Computed values

When a C atom (in a molecule with no bond to the surface; bonded to 3 C) of intact adsorbed benzaldehyde on hydroxylated α-Al2O3(0001), with 15.3 bridging OH per nm² (coverage 0.73 per nm²) is calculated with r²SCAN+rVV10, the shortest C–C bond length is 1.40 Å, the largest bond length d(C–C) is 1.47 Å and the height above the topmost non-hydrogen atom of the adsorbate-free surface is 2.9 Å.
When a C atom (in C12H14Y; bonded to 3 C and Y; one of 2 alike) of the adsorbed product of the step O-H* + Y(MeCp)3 → O-Y(MeCp)2* + MeCpH on α-cristobalite SiO₂(101) surface with 4.9 single silanol groups per nm² (adsorption density 0.61 nm⁻²) is calculated with r²SCAN+rVV10 (remark: the product may have lower forms), the shortest C–C bond length is 1.41 Å, the largest bond length d(C–C) is 1.50 Å, the internuclear distance of the carbon-yttrium bond is 2.73 Å and the height above the topmost non-hydrogen atom of the adsorbate-free surface is 2.3 Å.
When a C atom (bonded to 2 C and 2 Co) of intact adsorbed dicobalt hexacarbonyl tert-butylacetylene on fluorinated monoclinic HfO₂(1̄11) with a surface F density of 18.3 × 10¹⁴ cm⁻² (adsorption density 0.76 nm⁻²) is calculated with r²SCAN+rVV10 (remark: the surface is metastable, as it has a lower form; a bond of the surface opens), the shortest C–C bond length is 1.34 Å, the largest bond length d(C–C) is 1.50 Å, the shortest C–Co bond length is 1.96 Å, the maximum C–Co bond length is 1.98 Å and the height above the topmost non-hydrogen atom of the adsorbate-free surface is 3.9 Å.